Computed values

The reaction O-H* + ZrBr4 → O-ZrBr3* + HBr (first ligand exchange) on α-Al<sub>2</sub>O<sub>3</sub>(0001) bearing 15.3 bridging OH per nm² (hydroxylated) (slab area 1.37 nm² per cell) was studied in r2SCAN+rVV10, where its post-reaction bond distance R(Zr-O) of the newly formed bond equals 1.94 Å.